Calculated properties

Formula; Symmetry; Case; Functional; Result; experiment
Sc₂Ge₂O₇ (scandium pyrogermanate); Fd-3m; gap: own, wavelength: 193, thickness: 500; r2SCAN with independent particles and r2SCAN0's gap, at long wavelengths; "independent-particle refractive index in the long-wavelength limit 1.916; zero-frequency birefringence at the independent-particle level 0.000"; Sc2Ge2O7 (C2/m): refractive index = 1.847
V₃O₇ (trivanadium heptoxide); C2/c; -; r2SCAN+U; calculated VBM–CBM gap 0.84 eV; -
InAlSb₂ (indium aluminum antimonide); P-4m2; -; Boltzmann equation in r2SCAN; "off-diagonal fraction κOD/κL at 300 K (BTE, r2SCAN) 0.21 %; max/min LTC anisotropy at 300 K (DFT-r2SCAN + BTE) 1.29; r2SCAN BTE phonon thermal conductivity κph in the direction of poorest heat conduction at 300 K 14.25 W/m·K; average phonon broadening relative to mode frequency at 300 K from the BTE with the r2SCAN functional 0.51 %; average lattice thermal conductivity at 300 K from the Boltzmann transport equation with r2SCAN 17.05 W/m·K"; -
CaCd₃O₄ (calcium cadmium oxide); Imm2; temperature: 300; Boltzmann equation in PET-MAD, on a structure that the potential relaxed and DFT didn't; "wave-like tunneling fraction of κL at 300 K from the Boltzmann transport equation with a machine learning potential 1.90 %; fractional four-phonon scattering rate Γ4/Γ_tot of heat-carrying phonons at 300 K from the Boltzmann transport equation (BTE) using an ML interatomic potential 10.6 %; cutoff MFP giving half of the total lattice thermal conductivity at 300 K by the BTE with a machine-learned force field 90.7 nm; κL along a at 300 K (MLIP, BTE) 10.68 W/m·K; lattice thermal conductivity κb at 300 K from BTE calculations with an ML potential 18.77 W/m·K; MLIP-based BTE lattice thermal conductivity along c at 300 K 7.69 W/m·K"; -
Mg₃Ir₂P₂ (magnesium iridium phosphide); Immm; -; DFT-r2SCAN; enthalpy of formation -0.57 eV per atom; -
Ga₄SnSb₂Te; I-4; -; DFT-HSE06; calculated direct gap Eg^dir 0.70 eV; -
tetragonal LaVO4; I41/amd; -; HSE06+D3; "calculated direct gap Eg^dir 4.73 eV; ρ_calc 4.76 g/cm³"; -
Pd-Ag-Al compound Pd₂Ag₂Al; I4/mmm; -; DFT-r2SCAN; "Fermi velocity (RMS average) 10.88 10⁵ m/s; ħω_p,a 6.22 eV; b-axis plasma frequency 6.22 eV; plasma energy along the c direction 7.58 eV"; -